Calculated properties

## bare amorphous Al2O3, C atom (in CF; bonded to F, and to O and Al of the surface) of reacted CF2 (split into CF (on Al and O) and F (on Al)), coverage 0.90 per nm²
r²SCAN+rVV10 results
remark: one small patch, and a learned potential made the glass; other products may be lower
bond length C-F: 1.33 Å
bond length C-O (to the surface): 1.23 Å
bond length C-Al (to the surface): 2.04 Å
height above the adsorbate-free surface's top heavy atom: 0.9 Å

## aqueous conversion of [Mn(C6H5O2)(H2O)4]⁺ (octahedral, sextet, ligand bound by 1 phenolic O and 1 phenolic OH, protonated at coordinated phenolic O) to [Mn(C6H5O2)(H2O)3]⁺ (trigonal bipyramidal, sextet, ligand bound by 1 phenolic O and 1 phenolic OH, protonated at coordinated phenolic O), balanced by liquid water; ligand, in any protonation state: catecholate
r²SCAN-D4/SMD//B3LYP-D4 with no outer waters results
remark: not checked against measurements
standard Gibbs energy change at 25 °C: 17.4 kJ/mol

## gaseous SePh2, name: diphenylselenium
binary-encounter-Bethe (BEB) theory on Hartree-Fock orbitals with an ωB97M-V threshold results
remark: this method missed its lab check
peak total electron-impact ionization cross section: 28.9 Å²

## As1 Ge1 Se1 (Pnna), phosphorus interstitial defect
r²SCAN+rVV10 with HSE06 band edges results
remark: a lower state may be missing; the guest may have taken a host atom's site; a charge may not be stable
transition level above valence band (+1/0): 0.83 eV

## the gas-phase dissociative ionization e⁻ + YCl3(NMe3) → YCl3 + NMe3⁺ + 2 e⁻
B2GP-PLYP-D3(BJ)//ωB97X-D3(BJ) results
remark: not checked against measurements
thermochemical threshold energy at 0 K: 9.57 eV

## a 6-layer stack of MoS2 in AbA CaC AbA CaC AbA BcB stacking, sites lettered from the bottom, anions in capitals
r²SCAN+rVV10 results
remark: not checked against measurements
mean electrostatic potential at layer 2's atoms minus layer 1's (from the bottom): 61.5 mV
electron transfer upward from layer 1 to layer 2: -1.80 ×10¹² cm⁻²
mean electrostatic potential at layer 3's atoms minus layer 2's (from the bottom): -53.8 mV
electron transfer upward from layer 2 to layer 3: 1.79 ×10¹² cm⁻²
mean electrostatic potential at layer 4's atoms minus layer 3's (from the bottom): 54.2 mV
electron transfer upward from layer 3 to layer 4: -1.81 ×10¹² cm⁻²

## reaction NbH3Cp2* → NbH2Cp2* + H* on Si-terminated NbSi2(10-12) precovered with 4.9 I per nm², periodic surface cell of 2.05 square nanometres
harmonic transition-state theory on optB88-vdW//rev-vdW-DF2 results
remark: the same calculation in rev-vdW-DF2 missed its lab check on clean surfaces' barriers; the surface itself rearranges; any barrier to entering the layer is left out; may be too fast, as any rise to the separated fragments isn't counted
log10 of the reaction probability per collision from the gas (300 °C, if the layer doesn't block it): -0.3

## polar o-HfO2 co-doped with cation-site Y (6.25%) and anion-site H (3.12%), stress-free, one SQS (Hf30Y2O62H2), homogeneous switching, polar layers become spacers and spacers become polar
r²SCAN+rVV10 results
remark: another path to the same state is lower
volume per cation site (at the transition state): 35.45 Å³
calculated band gap (at the transition state): 5.16 eV